Computed values

Compound  System  Theory  Remark  C_Q (e²qQ/h) of ⁷¹Ga [MHz]
amorphous Ga-Zn oxide (Ga:Zn = 5:1)  Ga atom (bonded to 4 O; 3.90 Å from the defect) at an O vacancy holding one H (charge -1; as H on metal; the missing O was bonded to 3 Ga; nearest metals Ga at 1.8 Å, Ga at 1.8 Å, Ga at 2.5 Å, Ga at 3.4 Å and Ga at 3.7 Å)  LAK on r²SCAN geometries  such values missed their lab check; a learned potential made the glass; metals trap two of the electrons  10.9
amorphous In-Ga oxide (In:Ga = 1:5)  Ga atom (bonded to 4 O; 3.76 Å from the defect) at an O vacancy holding two H (charge +2; as one H on metal and a hydroxyl; the missing O was bonded to 3 Ga; nearest metals Ga at 1.9 Å, Ga at 1.9 Å, Ga at 3.1 Å, Ga at 3.8 Å and Ga at 3.9 Å)  LAK on r²SCAN geometries  such values missed their lab check; a learned potential made the glass; the sign means little, as η is near 1  -18.2